Simulation summary

Q: What does ωB97M-V//PBE0-D3(BJ) give for the gas-phase reaction MoMeF5 → MoF5 + Me?
A: The BDE_298 is 101.5 kJ mol⁻¹, the Gibbs free energy change of the reaction at 298 K and 1 bar is 48 kJ mol⁻¹, the Gibbs free energy change of the reaction at 500 K and 1 bar is 13 kJ mol⁻¹ and the Gibbs free energy change of the reaction at 700 K and 1 bar is -22 kJ mol⁻¹.

Q: What does PBEsol on r²SCAN geometries give for W-site Zr in amorphous W<sub>2</sub>N (mean over sites) (remark: not checked against measurements; a learned potential made the glass; some hops end in hardly any well; some hops differ from the host atom's; sites were chosen for an easy hop of the host's atom)?
A: The difference in vacancy-mediated diffusion activation energy from W self-diffusion, taken as barrier difference less vacancy binding energy is -1.58 eV.

Task: estimate the r²SCAN-D4//ωB97X-D3(BJ) result for the gas-phase ion-pair formation e⁻ + MoO2Cl2(OMe2) → MoO2Cl(OMe2)⁺ + Cl⁻ + e⁻ (remark: not checked against measurements).
Answer: thermodynamic energy threshold E<sub>thr</sub> at 0 K 7.16 eV

Q: What does DFT-r2SCAN give for an O atom (bonded to 2 Ga and 2 Zn; 2.77 Å from the defect) at interstitial H (charge +1; as a hydroxyl; nearest metals Ga at 2.5 Å, Zn at 2.6 Å, Zn at 2.7 Å, In at 2.7 Å and Zn at 3.1 Å) in amorphous InGaZnO<sub>4</sub> (a-InGaZnO<sub>4</sub>) (remark: not checked against measurements; a learned potential made the glass; without the cell's charged background, about 0.2 eV higher per unit of positive charge; with the core hole its sign may differ)?
A: The initial-state O 1s core-level shift (CLS) from the mean O binding energy in the defect-free film is -0.17 eV and the initial-state chemical shift of the O 1s XPS binding energy from the same atom's defect-free value is 0.09 eV.

Task: estimate the RPBE//rev-vdW-DF2 result for the reaction Al(CH3)2* → Al(CH3)* + CH3* on Mo(110) (remark: this method puts whole depositions too far uphill).
Answer: reaction energy E<sub>rxn</sub>, non-interacting separate adsorbates -0.60 eV

Task: estimate the r²SCAN+rVV10//rev-vdW-DF2 result for SiI<sub>4</sub>/Mo<sub>3</sub>Si(110) (Si-terminated) (remark: the same calculation in rev-vdW-DF2 missed its lab check on binding energies; some starts fell apart, so it may be short-lived).
Answer: G<sub>ads</sub> (harmonic), 10 Pa, 200 °C -1.11 eV, G<sub>ads</sub> (harmonic), 10 Pa, 300 °C -0.85 eV and G<sub>ads</sub> (harmonic), 10 Pa, 400 °C -0.58 eV

Q: What does binary-encounter-Bethe (BEB) theory on Hartree-Fock orbitals with an ωB97M-V threshold give for gaseous MoCp(CO)3 (name: tricarbonyl(cyclopentadienyl)molybdenum) (remark: not checked against measurements; its ionization threshold is unsure; Hartree-Fock's electronic state may differ from DFT's)?
A: The total electron-impact ionization cross section at 50 eV is 20.8 Å², the total electron-impact ionization cross section at 70 eV is 22.6 Å², the total electron-impact ionization cross section at 100 eV is 22.5 Å², the total electron-impact ionization cross section at 200 eV is 18.5 Å², the total electron-impact ionization cross section at 500 eV is 11.2 Å² and the total electron-impact ionization cross section at 1000 eV is 6.88 Å².

Task: estimate the DFT-HSE06 result for Al,Ti-codoped polar orthorhombic (Pca2_1) HfO<sub>2</sub> with Al on 12.5% and Ti on 6.25% of the cation sites and compensating vacancies on 3.12% of the O sites (stress-free, one quasi-random Hf26Al4Ti2O62 cell, single domain, axis 1 the long one and 3 along the polarization as counted from fluorite) (remark: not checked against measurements; the polar phase is strongly distorted).
Answer: effective piezoelectric coefficient d33,f of a clamped film along c -5.60 pm/V

Q: What does r²SCAN with HSE06 band edges + a hydrogenic model with r²SCAN's band mass give for a Si interstitial (Si<sub>i</sub>) in tausonite (strontium titanate) (remark: a lower state may be missing; the host's gap is unsure)?
A: The E(4+/3+) - E<sub>VBM</sub> is 3.31 eV, the E<sub>CBM</sub> - E(4+/3+) is 0.02 eV, the E(3+/2+) - E<sub>VBM</sub> is 3.32 eV, the E<sub>CBM</sub> - E(3+/2+) is 0.01 eV, the E(2+/+) - E<sub>VBM</sub> is 3.33 eV and the E<sub>CBM</sub> - E(2+/+) is 0.00 eV.

Q: What does DFT-HSE06 give for a Mg dopant on a Hf site (Mg<sub>Hf</sub>) in hafnium silicate in I4<sub>1</sub>/amd, #141 (remark: the host's gap may be too narrow)?
A: The E(0/2-) - E<sub>VBM</sub> is 1.18 eV and the E<sub>CBM</sub> - E(0/2-) is 6.04 eV.

Q: What does DFT-r2SCAN give for a Ga atom (bonded to 5 O; 3.75 Å from the defect) at interstitial H (charge -1; as a hydroxyl; nearest metals In at 2.5 Å, Zn at 2.5 Å, In at 2.9 Å, Zn at 3.0 Å and In at 3.2 Å) in amorphous In-Ga-Zn oxide (In:Ga:Zn = 2:2:1) (remark: such values missed their lab check; a learned potential made the glass; metals trap two of the electrons, and in HSE06 such forms are almost never as stable as charge +1; includes a lasting rearrangement of the glass)?
A: The NQCC C_Q for Ga-71 is 12.4 MHz and the EFG asymmetry parameter η is 0.26.

Task: estimate the r²SCAN+rVV10 result for perovskite SrTiO<sub>3</sub> with 4 Sr replaced by Ba in a supercell of 8 formula units (one quasi-random cell, stress-free, space group Cc) (remark: not checked against measurements).
Answer: average Sr bond length 2.763 Å, shortest nearest-neighbour bond length at Sr sites 2.681 Å, effective number of nearest neighbors around Sr 11.8, max. Sr displacement from ideal site 0.11 Å, average Ba bond length 2.814 Å and shortest nearest-neighbour bond length at Ba sites 2.742 Å

Task: estimate the DFT-r2SCAN result for polar orthorhombic (Pca21) Hf<sub>0.5</sub>Zr<sub>0.5</sub>O<sub>2</sub> with Er on 18.8% of the cation sites and compensating vacancies on 4.69% of the O sites (stress-free, one quasi-random Hf13Zr13Er6O61 cell) (remark: the polar phase is strongly distorted; a more distorted form of the stress-free polar phase is lower).
Answer: ⟨ε^S⟩, static relative permittivity 25.6, clamped static relative permittivity along a (long axis) 21.3, static dielectric constant along b at fixed strain 24.6 and static dielectric tensor component ε<sub>33</sub> at fixed strain, with 3 along the polar axis c 30.9

Q: What does r²SCAN+rVV10 give for the reaction HfCp(NMe2)3 → C11H22HfN3* + H* (by C-H scission; HfCp(NMe2)3 = (cyclopentadienyl)tris(dimethylamido)hafnium) at a full inhibitor layer of trimethoxy(propyl)silane (bound by Si(nPr)(OMe)3 → SiC6H15O3* + ½ H2; 1.9 per nm²) on bare Ru(0001) surface (1.57 nm² cell) (remark: an unconfirmed saddle; the inhibitors move aside, over an unknown barrier)?
A: The transition-state C–H distance (reacting atoms) is 1.66 Å, the transition-state H–Ru distance (reacting atoms) is 1.66 Å and the transition-state C–Ru distance (reacting atoms) is 2.41 Å.

Q: What does r²SCAN+rVV10 give for the reaction B-O + HF → B-F + H-O of one molecule with one B-O bond in BSG oxide with a 4:15 B-to-Si atomic ratio (simulation cell Si<sub>30</sub>B<sub>8</sub>O<sub>72</sub>) (at one 1.36 Å bond picked as typical, with the attacked B bonded to 3 O, and the leaving O to 1 B and 1 Si at an angle of 125° to the bond) (remark: the glass is a bond-switching model)?
A: The calculated E<sub>g</sub>(Γ) before the molecule arrives is 6.20 eV and the calculated Γ-point band gap of the supercell in the pre-reaction complex is 6.20 eV.

Q: What does r²SCAN-D4/SMD//B3LYP-D4 with no outer waters give for the formation of [Zn(H<sub>2</sub>PO<sub>2</sub>)(H<sub>2</sub>O)<sub>5</sub>]⁺ from [Zn(H<sub>2</sub>O)<sub>6</sub>]²⁺ and H<sub>2</sub>PO<sub>2</sub>⁻ with release of H<sub>2</sub>O in aqueous solution (ligand, in any protonation state: hypophosphite) (remark: the same calculation in ωB97M-V/SMD missed its lab check; the method's mean absolute error on like measurements is 8.8 log units)?
A: The binding constant expressed as log10 K at 25 °C is 6.6.

Task: estimate the DD-r²SCAN result for a Zr dopant on a Mg site (Zr<sub>Mg</sub>) in periclase (magnesium oxide) (in its lowest form at each charge) (remark: the supercell may bias an open shell's anisotropy; not checked against measurements).
Answer: lower bound over defect orientations of the formation energy change per unit tensile biaxial strain in the (001) plane, charge +1, Fermi level at VBM -185 meV/%, max. slope of formation energy vs. (001) biaxial tensile strain across orientational variants of the defect, q = +1, E<sub>F</sub> = VBM -136 meV/%, minimum ∂E<sub>form</sub>/∂ε over orientations, uniaxial tension along [110] with lateral relaxation, charge state +1, Fermi level at E<sub>v</sub> -87 meV/% and max. dE_f/dε over orientations (uniaxial stress ∥ [110], tensile ε > 0, q = +1, E<sub>F</sub> = E<sub>VBM</sub>) -64 meV/%

Q: What does HSE06 on r²SCAN geometries give for an O atom (bonded to 1 In, 1 Ga and 2 Zn; 3.31 Å from the defect) at interstitial H (charge -1; as H on metal; nearest metals In at 1.7 Å, Ga at 2.6 Å, Zn at 2.7 Å, Ga at 2.8 Å and Zn at 3.1 Å) in In-Ga-Zn oxide (amorphous, 2:1:3 metal atomic ratio) (remark: such values missed their lab check; a learned potential made the glass; usually not the lowest form at this charge; includes a lasting rearrangement of the glass)?
A: The oxygen-17 quadrupolar coupling C_Q is -1.02 MHz.

Task: estimate the ωB97M-V//ωB97X-D3(BJ) result for gaseous Al(OEt) (name: ethoxoaluminium).
Answer: multiplicity of the electronic ground state 1

Task: estimate the ωB97X-D3(BJ) result for the saddle point of the gas-phase NbF5 + (CH3)2NNH2 → Nb(CH3N(CH3)NH)F4 + HF protolysis step (singlet PES).
Answer: magnitude of the imaginary vibrational frequency 789 cm⁻¹ and net Hirshfeld charge on the first reactant moiety -0.32 e

Q: What does ωB97X-D3(BJ) give for gaseous Zr(NH2)2 (name: diamidozirconium) (remark: a ground state's spin is unsure)?
A: The distance from central Zr to ligand N is 2.014 Å and the N–Zr–N valence angle is 125 degrees.

Task: estimate the ωB97M-V//ωB97X-D3(BJ) result for the dissociation of gaseous SbH<sub>2</sub>I⁺ into SbH<sub>2</sub> and I⁺ (remark: not checked against measurements).
Answer: dissociation energy (T = 0 K) 3.22 eV

Task: estimate the transition-state theory on optB88-vdW//r²SCAN+rVV10 (no better than guessing on published processes) result for the initial uptake of bis(acetylacetonato)dioxomolybdenum after the inhibitor (dimethylamino)trimethylsilane (100 Pa; a layer with a one-molecule gap in each cell wherever it stays) on bare Mo(110) vs. amorphous Si<sub>3</sub>N<sub>4</sub> (4.3 nm⁻² NH<sub>2</sub>, 4.3 nm⁻² NH) (precursor at 10 Pa) (remark: r2SCAN+rVV10 missed its lab check on sticking probabilities; first steps on ideal surfaces, not a film's selectivity; one patch of a glass that a learned potential made; the slab has a lower form; this approach missed its lab check on selectivity; uptake on Mo(110) may be too high; uptake on Si3N4 may be too low).
Answer: log10(R_Mo(110)/R_Si<sub>3</sub>N<sub>4</sub>) for uptake at 150 °C 0.1, log10(R_Mo(110)/R_Si<sub>3</sub>N<sub>4</sub>) for uptake at 250 °C 0.8 and log10(R_Mo(110)/R_Si<sub>3</sub>N<sub>4</sub>) for uptake at 350 °C 1.7

Q: What does transition-state theory on r²SCAN+rVV10 give for the reaction [C5HF6O2]* + Ru(EtCp)2 → EtCp* + [C5HF6O2]Ru(EtCp)* (Ru(EtCp)2 = bis(ethylcyclopentadienyl)ruthenium) at a full inhibitor layer of hexafluoroacetylacetone (enol) (bound by Hhfac → C5HO2F6* + ½ H2; 2.8 per nm²) on TiN (100), bare (1.78 nm² cell, gas at 10 Pa) (remark: not checked against measurements; from a constrained structure, not a true saddle; its electronic state is in doubt; with estimated vibrations)?
A: The log10 of the pre-exponential factor for the reaction from the adsorbed state in s⁻¹ at 250 °C is 13.5 and the log10 of the first-order rate constant for reaction of the adsorbed species, in s⁻¹, at 250 °C is -66.4.